First-principles data

Crystal  Space group  System  Theory  avg. phonon linewidth/frequency (600 K, BTE, ML potential) [%]
Ruddlesden–Popper Ti2Sr3O7  I4/mmm  temperature: 600  Boltzmann equation in PET-MAD, on a structure that the potential relaxed and DFT didn't  10.68